First-principles data

formula & space group & functional & result \\
\hline
La2Zn15In2 & R-3m & r2SCAN & unscreened plasma frequency 4.11 eV; root-mean-square Fermi velocity 7.35 ×10⁵ m/s; interconnect figure of merit ρλ 22.4 ×10⁻¹⁶ Ω m²; ωp,min 3.87 eV; Drude plasma energy (maximum over directions) 4.57 eV; figure of merit ρλ along the optimal transport axis 19.2 ×10⁻¹⁶ Ω m² \\
Cr2Mo & Fd-3m & r2SCAN & unscreened plasma frequency 3.48 eV; root-mean-square Fermi velocity 2.15 ×10⁵ m/s; interconnect figure of merit ρλ 9.96 ×10⁻¹⁶ Ω m² \\
CuEuP & P6_3/mmc & r2SCAN & unscreened plasma frequency 1.75 eV; root-mean-square Fermi velocity 2.51 ×10⁵ m/s; interconnect figure of merit ρλ 43.3 ×10⁻¹⁶ Ω m²; ωp,min 1.16 eV; Drude plasma energy (maximum over directions) 1.98 eV; figure of merit ρλ along the optimal transport axis 34.3 ×10⁻¹⁶ Ω m² \\
MnAlGe (manganese aluminum germanide) & Amm2 & r2SCAN & unscreened plasma frequency 2.79 eV; root-mean-square Fermi velocity 4.34 ×10⁵ m/s; interconnect figure of merit ρλ 30.0 ×10⁻¹⁶ Ω m²; ωp,min 2.73 eV; Drude plasma energy (maximum over directions) 2.84 eV; figure of merit ρλ along the optimal transport axis 27.7 ×10⁻¹⁶ Ω m² \\